compound; space group; case; method; remark; result
A-La2O3; -; Si-for-La substitution neighboring a Si-for-La substitution, charge 0, C1 but nearly Cs symmetry, local vibrational mode: the highest of 6, mainly a stretch of O-Si; r²SCAN; -; "proportion of the vibrational mode's kinetic energy carried by the defect Si with the smaller separation from its closest O 0.47; normalized kinetic energy distribution (KED) weight in the mode for a neighboring O atom 1.64 Å away from the defect's Si 0.38; normalized kinetic energy distribution (KED) weight in the mode for a neighboring O atom 1.65 Å away from the defect's Si 0.10; angle of the mode eigenvector to the c axis at the defect silicon atom lying closer to its nearest oxygen neighbour 55 degrees"
wurtzite GaN; P6_3mc, hexagonal; N interstitial neighboring a Sn-for-Ga substitution, charge 0, C1 but nearly Cs symmetry, local vibrational mode: the 3rd highest of 4, in a phonon gap; r²SCAN; -; "KE(defect N)/KE(mode) 0.35; mode kinetic energy fraction on N at 1.57 Å from the defect's N 0.35; fractional contribution to the mode kinetic energy from a Ga neighbour 1.83 Å away from the N of the defect 0.05; angle of the mode eigenvector to the crystallographic c axis at the defect's nitrogen atom 54 degrees"
CaF2; Fm-3m, cubic; F interstitial neighboring an O-for-F substitution, charge -1, C3v symmetry, local vibrational mode: the 3rd highest of 3, mostly of atoms other than the defect's O and F; r²SCAN; may lie within the host's longitudinal optical band; "squared mass-weighted eigenvector weight on an F at 2.47 Å from the defect's F, largest of the 3 F atoms at that distance 0.23; share of the mode's kinetic energy on an F 2.47 Å from the defect's F, the 2nd highest in share of 3 such 0.21; squared mass-weighted eigenvector weight on an F at 2.57 Å from the defect's F, largest of the 3 F atoms at that distance 0.06; fraction of the mode's kinetic energy on the 3rd-highest of the 3 F atoms 2.47 Å from the defect's F 0.05; share of the mode's kinetic energy on an F 2.57 Å from the defect's F, the 2nd highest in share of 3 such 0.03; fraction of the mode's kinetic energy on the 3rd-highest of the 3 F atoms 2.57 Å from the defect's F 0.03"
HfO2; Pca21; Ti on Hf's site next to interstitial H, charge -3, C1 symmetry, local vibrational mode: the 3rd highest of 3; r²SCAN; -; "KE(defect H)/KE(mode) 0.90; normalized kinetic energy distribution (KED) weight in the mode for a neighboring O atom 2.18 Å away from the defect's H 0.04; normalized kinetic energy distribution (KED) weight in the mode for a neighboring O atom 2.30 Å away from the defect's H 0.03"
zinc-blende InP; -; O-for-P substitution neighboring a N-for-P substitution, charge +1, Cs symmetry, local vibrational mode: the 5th highest of 6, shared by the defect's N and O; r²SCAN; the structure may be metastable in r2SCAN; "KE(defect O)/KE(mode) 0.60; KE(defect N)/KE(mode) 0.33; angle of the mode eigenvector to a ⟨111⟩ axis at the defect's oxygen atom 22 degrees"
cubic In2O3; -; W-for-In substitution neighboring a N-for-O substitution, charge +2, C1 symmetry, local vibrational mode: the 5th highest of 6, in a phonon gap; r²SCAN; -; "normalized kinetic energy distribution (KED) weight in the mode for a neighboring O atom 2.87 Å away from the defect's N 0.19; squared amplitude of the normalized mass-weighted eigenvector on an O atom close to the defect 0.15; KE(defect N)/KE(mode) 0.12; fractional contribution to the mode kinetic energy from a W neighbour 1.80 Å away from the N of the defect 0.06"
BN; F-43m; S on N's site next to interstitial H, charge 0, C3v symmetry, local vibrational mode: the 2nd highest of 2, a bend or wag of H across its bond to B, 2-fold degenerate; r²SCAN; -; KE(defect H)/KE(mode) 0.94
ordered Hf0.5Zr0.5O2; Pc, monoclinic; Si-for-Hf substitution neighboring a Ga-for-Hf substitution, polar orthorhombic phase, Hf and Zr in alternate (001) planes, charge -1, C1 symmetry, local vibrational mode: the 3rd highest of 3; r²SCAN; -; "KE(defect Si)/KE(mode) 0.38; kinetic energy distribution (KED) fraction for the more strongly contributing of 2 O atoms located 1.66 Å from the defect Si 0.35; normalized kinetic energy distribution (KED) weight in the mode for a neighboring O atom 1.68 Å away from the defect's Si 0.08; KE(O)/KE(mode) for O at 1.66 Å from defect Si (lower ratio of 2 such atoms) 0.06"
monoclinic ZrO2; P21/c; Ge on Zr's site next to Si on Zr's site, charge +1, C1 symmetry, local vibrational mode: the highest of 3, mainly a stretch of O-Si; r²SCAN; -; "normalized kinetic energy distribution (KED) weight in the mode for a neighboring O atom 1.64 Å away from the defect's Si 0.64; KE(defect Si)/KE(mode) 0.25; normalized kinetic energy distribution (KED) weight in the mode for a neighboring O atom 1.68 Å away from the defect's Si 0.05"
rutile SnO2; -; N-for-O substitution neighboring an Al-for-Sn substitution, charge +4, C1 symmetry, local vibrational mode: the 4th highest of 6 found about its light atoms; r²SCAN; the defect has a further local mode, which wasn't calculated; "normalized kinetic energy distribution (KED) weight in the mode for a neighboring O atom 1.27 Å away from the defect's N 0.42; normalized kinetic energy distribution (KED) weight in the mode for a neighboring O atom 1.26 Å away from the defect's N 0.42; KE(defect N)/KE(mode) 0.15"
CuAu-type In0.5Ga0.5As; -; vacancy on the Ga sublattice neighboring a Si-for-In substitution, In and Ga in alternate (001) planes (the real alloy is mostly random), charge -2, C1 symmetry, local vibrational mode: the 2nd highest of 3; r²SCAN; -; "KE(defect Si)/KE(mode) 0.82; normalized kinetic energy distribution (KED) weight in the mode for a neighboring As atom 2.44 Å away from the defect's Si 0.07; normalized kinetic energy distribution (KED) weight in the mode for a neighboring As atom 2.42 Å away from the defect's Si 0.06; angle of the mode eigenvector to the crystallographic c axis at the defect's silicon atom 72 degrees"
alpha-quartz GeO2; P3121; Si on Ge's site, charge 0, C2 symmetry, local vibrational mode: the highest of 10; r²SCAN; may lie within the host's longitudinal optical band; "KE(defect Si)/KE(mode) 0.24; kinetic energy distribution (KED) fraction for the more strongly contributing of 2 O atoms located 1.62 Å from the defect Si 0.19; KE(O)/KE(mode) for O at 1.62 Å from defect Si (lower ratio of 2 such atoms) 0.16; kinetic energy distribution (KED) fraction for the more strongly contributing of 2 O atoms located 1.63 Å from the defect Si 0.14; KE(O)/KE(mode) for O at 1.63 Å from defect Si (lower ratio of 2 such atoms) 0.10; angle of the mode eigenvector to the crystallographic c axis at the defect's silicon atom 29 degrees"
B3 AlAs; -; interstitial H atom neighboring a C-for-As substitution, charge 0, C3v symmetry, local vibrational mode: the 5th highest of 9, mostly of atoms other than the defect's H and C, 2-fold degenerate, in a phonon gap; r²SCAN; -; "fraction of the mode's kinetic energy on an Al atom 2.02 Å from the defect's C (largest fraction among 3 such atoms) 0.23; proportion of the vibrational mode's kinetic energy carried by an Al neighbour 2.02 Å away from the C of the defect (2nd greatest share of 3 such neighbours) 0.21; fractional contribution to the mode's kinetic energy from the 3rd largest contributor of 3 aluminum atoms 2.02 Å from the defect's carbon 0.20"
bixbyite Y2O3; -; interstitial H atom neighboring a Si-for-Y substitution, charge 0, C3 symmetry, local vibrational mode: the 3rd highest of 4, 2-fold degenerate; r²SCAN; the structure may be metastable in r2SCAN; "KE(defect Si)/KE(mode) 0.44; fraction of the mode's kinetic energy on an O atom 1.68 Å from the defect's Si (largest fraction among 3 such atoms) 0.17; proportion of the vibrational mode's kinetic energy carried by an O neighbour 1.68 Å away from the Si of the defect (2nd greatest share of 3 such neighbours) 0.16; fractional contribution to the mode's kinetic energy from the 3rd largest contributor of 3 oxygen atoms 1.68 Å from the defect's silicon 0.16"
2H-MoS2; -; O-for-S substitution neighboring a F-for-S substitution, 2H polytype, at the measured lattice, charge 0, Cs symmetry, local vibrational mode: the highest of 4; r²SCAN; -; "KE(defect O)/KE(mode) 0.77; KE(defect F)/KE(mode) 0.10; fractional contribution to the mode kinetic energy from a Mo neighbour 2.02 Å away from the O of the defect 0.04; fractional contribution to the mode kinetic energy from a Mo neighbour 2.04 Å away from the O of the defect 0.03; fractional contribution to the mode kinetic energy from a Mo neighbour 2.05 Å away from the O of the defect 0.03; angle of the mode eigenvector to the crystallographic c axis at the defect's oxygen atom 4 degrees"
Cu2O; Pn-3m, cubic; interstitial H atom neighboring a Cl-for-O substitution, charge 0, C1 symmetry, local vibrational mode: the 2nd highest of 3; r²SCAN; "the structure may be metastable in r2SCAN; may depend on the cell's size and k-points"; "KE(defect H)/KE(mode) 0.99; angle of the mode eigenvector to a ⟨110⟩ axis at the defect's hydrogen atom 5 degrees"
zinc-blende CdTe; F-43m; vacancy of Te next to interstitial H, charge +1, C2v symmetry, local vibrational mode: the highest of 3, an asymmetric Cd-H-Cd stretch; r²SCAN; -; "KE(defect H)/KE(mode) 1; angle of the mode eigenvector to a ⟨110⟩ axis at the defect's hydrogen atom 0 degrees"
MgO; Fm-3m; Al on Mg's site next to B on Mg's site, charge +2, Cs symmetry, local vibrational mode: the 2nd highest of 4; r²SCAN; -; "KE(defect B)/KE(mode) 0.74; fraction of the mode's kinetic energy on an O atom 1.41 Å from the defect's B (largest fraction among 3 such atoms) 0.14; proportion of the vibrational mode's kinetic energy carried by an O neighbour 1.41 Å away from the B of the defect (2nd greatest share of 3 such neighbours) 0.05; fractional contribution to the mode's kinetic energy from the 3rd largest contributor of 3 oxygen atoms 1.41 Å from the defect's boron 0.04; angle of the mode eigenvector to a ⟨111⟩ axis at the defect's boron atom 20 degrees"
wurtzite AlN; P63mc; Ge on Al's site next to interstitial H, charge 0, Cs symmetry, local vibrational mode: the 3rd highest of 3; r²SCAN; -; "KE(defect H)/KE(mode) 0.95; angle of the mode eigenvector to the crystallographic c axis at the defect's hydrogen atom 9 degrees"
diamond-cubic Ge; Fd-3m, cubic; interstitial O atom neighboring substitutional S, at the measured lattice, charge +2, Cs symmetry, local vibrational mode: the 2nd highest of 3; r²SCAN; -; "KE(defect O)/KE(mode) 0.59; fractional contribution to the mode kinetic energy from a Ge neighbour 1.75 Å away from the O of the defect 0.21; fractional contribution to the mode kinetic energy from a Ge neighbour 1.80 Å away from the O of the defect 0.19; angle of the mode eigenvector to a ⟨111⟩ axis at the defect's oxygen atom 12 degrees"
4H-SiC; -; C interstitial neighboring a vanadium-for-Si substitution, 4H polytype, charge +2, Cs symmetry, local vibrational mode: the highest of 3 found about its light atoms; r²SCAN; further local modes may be missing; "KE(defect C)/KE(mode) 0.70; fraction of the mode's kinetic energy on one C atom 1.44 Å from the defect C atom 0.22; fraction of the mode's kinetic energy on one C atom 1.47 Å from the defect C atom 0.06; angle of the mode eigenvector to the crystallographic c axis at the defect's carbon atom 12 degrees"
cubic BAs; F-43m, cubic; C-for-As substitution neighboring antisite As on the B sublattice, charge -1, C3v symmetry, local vibrational mode: the 3rd highest of 4, in a phonon gap; r²SCAN; "the cell may be too small; may depend on the cell's size and k-points"; "KE(defect C)/KE(mode) 0.71; largest single-atom fractional contribution to the mode kinetic energy among the 3 B neighbors 1.64 Å away from the C of the defect 0.03; 2nd largest fractional contribution to the mode kinetic energy among the 3 B neighbours 1.64 Å away from the C of the defect 0.03; fraction of the mode's kinetic energy on a B atom 1.64 Å from the defect's C atom (3rd largest fraction among 3 such atoms) 0.03; angle of the mode eigenvector to a ⟨111⟩ axis at the defect's carbon atom 1 degrees"
2H-WS2; P6_3/mmc, hexagonal; C-for-S substitution, 2H polytype, at the measured lattice, charge -2, C3v symmetry, local vibrational mode: the highest of 3, 2-fold degenerate; r²SCAN; -; KE(defect C)/KE(mode) 0.96
B4 ZnO; -; Sn-for-Zn substitution neighboring a Si-for-Zn substitution, charge +2, Cs symmetry, local vibrational mode: the 6th highest of 6, mostly of atoms other than the defect's Si, in a phonon gap; r²SCAN; -; squared amplitude of the normalized mass-weighted eigenvector on a Sn atom close to the defect 0.02
zinc-blende ZnSe; F-43m; Cl on Se's site next to Li on Zn's site, charge 0, C3v symmetry, local vibrational mode: the highest of 2, 2-fold degenerate; r²SCAN; -; KE(defect Li)/KE(mode) 0.94
rhombohedral LaAlO3; R-3c; F on O's site next to interstitial H, charge 0, C1 symmetry, local vibrational mode: the 3rd highest of 3; r²SCAN; less sure, as it changed much in a smaller cell; "KE(defect H)/KE(mode) 0.95; angle of the mode eigenvector to the crystallographic c axis at the defect's hydrogen atom 33 degrees"
zinc-blende SiGe; F-43m; vacancy of Ge next to interstitial O, an ordered alloy, charge 0, C2v symmetry, local vibrational mode: the 3rd highest of 5, mostly of atoms other than the defect's O; r²SCAN; -; "kinetic energy fraction of the mode localized on the larger contributor of the 2 Si neighbors at 1.69 Å from the defect O 0.40; lower of the kinetic energy distribution (KED) fractions for the 2 silicon atoms 1.69 Å from the defect's oxygen 0.24; mode kinetic energy fraction on the top contributor of 4 nearby Ge atoms 0.04; fraction of the mode's kinetic energy on a nearby Ge atom (2nd largest contribution among 4 such atoms) 0.04; KE(defect O)/KE(mode) 0.03; normalised kinetic energy distribution (KED) weight of the Ge atom contributing 3rd most to the mode out of 4 nearby 0.03"
zinc-blende GaP; -; O-for-P substitution neighboring a N-for-P substitution, charge +1, Cs symmetry, local vibrational mode: the 6th highest of 6, in a phonon gap; r²SCAN; -; "KE(defect O)/KE(mode) 0.63; fractional contribution to the mode kinetic energy from a Ga neighbour 2.01 Å away from the O of the defect 0.06; kinetic energy fraction of the mode localized on the larger contributor of the 2 Ga neighbors at 2.02 Å from the defect O 0.06; lower of the kinetic energy distribution (KED) fractions for the 2 gallium atoms 2.02 Å from the defect's oxygen 0.06; angle of the mode eigenvector to a ⟨111⟩ axis at the defect's oxygen atom 1 degrees"
HfSiO4; I41/amd; Si on Hf's site next to Si on Hf's site, charge +3, C1 symmetry, local vibrational mode: the 2nd highest of 4 found about its light atoms, in a phonon gap; r²SCAN; further local modes may be missing; "mode kinetic energy fraction on the second of the defect's two Si atoms 0.18; modal KE fraction (nearby Si, higher value of 2) 0.17; normalized kinetic energy distribution (KED) weight in the mode for a neighboring O atom 1.68 Å away from the defect's Si 0.14; fraction of the mode's kinetic energy on a nearby Si atom (smaller contribution of 2 such atoms) 0.10; squared amplitude of the normalized mass-weighted eigenvector on an O atom close to the defect 0.09; kinetic energy distribution (KED) fraction for the more strongly contributing of 2 O atoms located 1.60 Å from the defect Si 0.06"